Crystal; Space group; Functional; Surface energy [J/m²]
(110)-oriented Sc2Sr2O5 surface; Ima2, #46; r2SCAN; 1.33